Simulation summary

Within r²SCAN+SOC, tetragonal TiTaCu [P4/nmm, tetragonal] is found to have a density of states within about 0.4 eV of the Fermi level of 0.894 states/eV per atom.

Within OFR2, TiIrRhZn [F-43m] (remark: doubtful: the average over energy may be far from the value at the Fermi level itself, and can even change the other way) is found to have a density of states within about 0.4 eV of the Fermi level of 0.258 states/eV per atom.

tetragonal ReMoB2 [I-4m2, tetragonal] (1 + 1 superlattice) was studied in DFT-HSE06, where its density of states within about 0.4 eV of the Fermi level equals 0.336 states/eV per atom.

Hf2GaC [R3m] was studied in r²SCAN+SOC, where its density of states within about 0.4 eV of the Fermi level equals 0.303 states/eV per atom.